* gaseous B(SH)2, name: bis(sulfanyl)boron: binary-encounter-Bethe (BEB) theory on Hartree-Fock orbitals with an ωB97M-V threshold (remark: not checked against measurements) k_ion (Maxwellian electrons, kBT = 2 eV) 4.8e-16 m³/s, k_ion (Maxwellian electrons, kBT = 3 eV) 3.1e-15 m³/s, k_ion (Maxwellian electrons, kBT = 5 eV) 1.7e-14 m³/s, k_ion (Maxwellian electrons, kBT = 10 eV) 7.9e-14 m³/s
* gaseous n-C5H12, name: pentane: binary-encounter-Bethe (BEB) theory on Hartree-Fock orbitals with an ωB97M-V threshold (remark: not checked against measurements) k_ion (Maxwellian electrons, kBT = 2 eV) 1.6e-16 m³/s, k_ion (Maxwellian electrons, kBT = 3 eV) 1.7e-15 m³/s, k_ion (Maxwellian electrons, kBT = 5 eV) 1.4e-14 m³/s, k_ion (Maxwellian electrons, kBT = 10 eV) 8.5e-14 m³/s